Computed values

Task: estimate the PBEsol+D3 result for an As-on-S substitution (As_S) in monoclinic Zn2Mg2STe3 (Pm) (1-in-4 replacement) (remark: doubtful: it includes the strain energy of another functional's geometry).
Answer: substitution energy E_sub 2.56 eV

Task: estimate the HSE06 result for triclinic Zr3Hf9N5F (P1) (dopants on mutually distant sites) (remark: doubtful: it includes the strain energy of another functional's geometry).
Answer: pair interaction energy (negative = attractive) -0.057 eV